[harmonic transition-state theory on optB88-vdW//rev-vdW-DF2] elementary step *SiO → *O + *Si on Ru(10-11) (remark: the same calculation in rev-vdW-DF2 missed its lab check on barriers): log10 of the rate constant of the forward reaction in s⁻¹ at 200 °C = 8.2, log10 of the rate constant of the forward reaction in s⁻¹ at 300 °C = 9.0, log10 of the rate constant of the forward reaction in s⁻¹ at 400 °C = 9.6, 300 °C reverse rate constant per site at unit coverages, log10(k/s⁻¹) = 4.5, base-10 logarithm of the reactive sticking coefficient at 300 °C = 0.0
[harmonic transition-state theory on r2SCAN+rVV10//rev-vdW-DF2] reaction Mo(CH2CHCH2)Cp(CO)2* → MoCp(CO)2* + CH2CHCH2* on Mo(110) precovered with 1.7 (Cp) per nm², supercell area of 1.75 nm² (remark: the same calculation in rev-vdW-DF2 missed its lab check on clean surfaces' barriers; an adsorbed state may be short-lived; no saddle, as the path falls straight to the products; may be too fast, as any rise to the separated fragments isn't counted): log10 of the rate constant of the forward reaction in s⁻¹ at 200 °C = 12.4, log10 of the rate constant of the forward reaction in s⁻¹ at 300 °C = 12.5, log10 of the rate constant of the forward reaction in s⁻¹ at 400 °C = 12.6